* a-Al2O3 with OH coverage of 7.2 nm⁻², Cl atom (bonded to Hf; accepting an H bond from O) of intact adsorbed HfCp2Cl2, surface coverage 0.90 nm⁻²: HSE06 ΔSCF on r2SCAN+rVV10 geometries (remark: its lab check passed, but had no case like this; one small patch, and a learned potential made the glass; the surface is metastable, as it has a lower form) chlorine 2p3/2 ionisation energy referred to the adsorbate-free surface's vacuum level after calibration against a single measured line 203.05 eV
* uncovered (0001) face of ruthenium, Cl atom (in Cl4W; bonded to W, and to Ru of the surface; one of 3 alike) of the adsorbed product of the step WCl5 → WCl4* + Cl*, surface coverage 0.99 nm⁻²: r2SCAN ΔSCF on r2SCAN+rVV10 geometries (remark: its lab check passed, but had no case like this; the product may have lower forms) BE(Cl 2p3/2) relative to the Fermi edge with single-line experimental calibration 198.86 eV